When trigonal elemental selenium (P3_221) is calculated with PET-MAD-S 1.6 (machine-learned potential) (remark: doubtful: it includes the strain energy of another functional's geometry), the energy relative to the C2/m phase is -235.6 meV/atom.